Formula	Symmetry	System	Functional	Remark	Electron effective mass m* [m0]
RbCsO	F-43m	-	DFT-LDA	-	0.33
MgTiO3	C2/m	-	r2SCAN meta-GGA	doubtful	1.58
K2Li2ZrSe4	C2/m	-	GGA-PBEsol	doubtful	0.41
CsKMg2SbAs	Imm2	-	r2SCAN meta-GGA	-	0.18
CsMgAuSe2	P2/c	-	r2SCAN meta-GGA	-	0.42
Au2Al2SeS3	Pm	-	rVV10	-	0.44
KSrHgAs	F-43m	-	DFT-LDA	doubtful	0.18
Ag4Sn2SeS3Te2	P1	-	r2SCAN meta-GGA	-	0.08
calcite-type MgCO3	-	+1.5% equibiaxial strain in (0001)	GLLB-SC	-	1.84
TiSiO4	Cmmm	-	r²SCAN+rVV10	-	0.91
CuIn4AlTe8	P-42m	-	r²SCAN+D3(BJ)-ATM	doubtful	0.20
Mg2Hg3S4Se	R3m	-	r2SCAN meta-GGA	-	0.09
BAl4As4Sb	Imm2	-	r2SCAN meta-GGA	-	0.24
Rb2CuBi	Cmcm	-	GGA-PBEsol	-	0.18
NaHgSbO4	I-4	-	GGA-PBEsol	-	0.39
RbSnInBr4Cl2	C2	-	HISS	-	0.86
Ag2AuGaF6	C2/m	-	MGGAC	-	0.95
Li3CuCl4	R3m	-	DFT-LDA	-	0.42
RbTlI2	R3m	-	r²SCAN+SOC	-	0.44
MgPb2ZnTe4	R3m	-	HSE06 hybrid DFT	-	0.50
Ba2GaSbO6	Fm-3m	-	r2SCAN meta-GGA	-	0.18
Sr2As2O2Se3	C2/m	-	AK13	doubtful	0.49
CsLiTe	Pnma	-	r2SCAN meta-GGA	-	0.32
InGaAt6	C2	-	BEEF-vdW	-	0.22
Ti3Si4C7	R3m	-	HSE06 hybrid DFT	-	0.78
Li4Zr2Se3S3	Cm	-	r2SCAN meta-GGA	doubtful	1.00
CuCd2GaTe4	I-4	-	HSE12s	-	0.10
Ti2Pt2GeC	R3m	-	r2SCAN meta-GGA	-	0.41
Ca2ZnO2I2	C2/m	-	GGA-PBEsol	-	0.32
AgMgZnGaS4	I-4	-	r2SCAN meta-GGA	-	0.22
Cs2TeBr4I2	C2/m	-	v2-sregTM	doubtful	0.39
HfPdPb	F-43m	-	GGA-PBEsol	doubtful: the gap is so narrow that the bands may be inverted	0.48